Compound  Space group  Case  Functional  Remark  Axial hyperfine parameter b of ⁹¹Zr (defined by A∥ = a + 2b) [MHz]
monoclinic zirconium(IV) oxide  P2_1/c, No. 14  Ca-Ta pair (Ca_Zr–Ta_Zr), charge -2, spin 1/2, about C1 symmetry, nucleus: Zr with 7 O at 2.07 to 2.27 Å, 3.46 Å from the atom with the most spin  r2SCAN on HSE06 geometries  hardly checked against measurements for such a metal; the isotropic part lacks core polarization; in a test radical the isotropic part was over 25% off the all-electron value  -0.82